We ran PW91 on VTaC2 (space group P4/mmm) and found that its ΔH_f is -0.59 eV/atom.

When Ru2CoNiSi8 (space group R-3m) is calculated with PBE, the ΔH_f is -0.34 eV/atom.

When PbZnTe2 (space group P-4m2) is calculated with PBEsol, the ΔH_f is -0.18 eV/atom.

When CuGeSb2Te5 (space group P3m1) is calculated with rev-vdW-DF2, the ΔH_f is -0.07 eV/atom.

When Pb3HgTe4 (space group R3m) is calculated with MACE-MPA-0 (machine-learned potential), the ΔH_f is -0.23 eV/atom.

When LiPb2O6I (space group Fm-3m) is calculated with PBE, the ΔH_f is -0.97 eV/atom.

When In2Fe2CSe (space group P4mm) is calculated with PBEsol, the ΔH_f is 0.04 eV/atom.

We ran vdW-DF-cx on GeSi9 (space group I-4m2) (remark: doubtful: it includes the strain energy of another functional's geometry) and found that its ΔH_f is 0.01 eV/atom.

When InGaSe2 (space group P-6m2) is calculated with PBE+D3(BJ), the ΔH_f is -0.50 eV/atom.

We ran MACE-MPA-0 (machine-learned potential) on La2SSe2 (space group P-6m2) and found that its ΔH_f is -1.84 eV/atom.

When Co3IrSi8 (space group C2/m) is calculated with PET-OMat-S (machine-learned potential), the ΔH_f is -0.44 eV/atom.

Experimentally, CuI (marshite, F-43m) has a formation enthalpy of -67.8 kJ/mol (298 K). When CuI (space group P-3m1) is calculated with PBE+D2, the ΔH_f is -0.32 eV/atom.

As measured, ZnSiO3 (phase not stated) has a formation enthalpy of -1260 kJ/mol (298 K). We ran r2SCAN on zinc metasilicate (space group Ibam) (started as Ibam) (remark: doubtful: it includes the strain energy of another functional's geometry) and found that its ΔH_f is -2.48 eV/atom.

We ran PBE on Li2ScTaRh4 (space group R-3m) and found that its ΔH_f is -0.59 eV/atom.

We ran r2SCAN on ScTi2FeO6 (space group R3) (remark: doubtful: it includes the strain energy of another functional's geometry) and found that its ΔH_f is -3.04 eV/atom.

Experiment gives MnSn2 (tetragonal, I4/mcm) a formation enthalpy of -0.0947 eV/atom (298 K). We ran MACE-MPA-0 (machine-learned potential) on manganese distannide (space group Fddd) (remark: not the ground state) and found that its ΔH_f is -0.01 eV/atom.

We ran PBEsol on La4Hf3O12 (space group R-3) (remark: doubtful: it includes the strain energy of another functional's geometry) and found that its ΔH_f is -3.58 eV/atom.

When HfZr3O8 (space group I-42m) is calculated with PBE (remark: doubtful: it includes the strain energy of another functional's geometry), the ΔH_f is -3.41 eV/atom.

When hexagonal rhenium diboride (space group P6_3/mmc) is calculated with PET-OMAD-S (machine-learned potential), the ΔH_f is -0.46 eV/atom.

When Sc2InAlO6 (space group R3) (R3 order with 54% unlike pairs) is calculated with PBEsol (remark: doubtful: it includes the strain energy of another functional's geometry), the ΔH_f is -3.01 eV/atom.

We ran LDA on Mg4SSeTe2 (space group I4/mmm) (remark: doubtful: it includes the strain energy of another functional's geometry) and found that its ΔH_f is -1.12 eV/atom.

When HfTa2C2Si (space group P-3m1) is calculated with PBEsol, the ΔH_f is -0.64 eV/atom.

When InAlN2 (space group R3m) is calculated with PBEsol (remark: doubtful: it includes the strain energy of another functional's geometry), the ΔH_f is -0.61 eV/atom.

We ran PBEsol on TiAgGa2 (space group P4/mmm) and found that its ΔH_f is -0.33 eV/atom.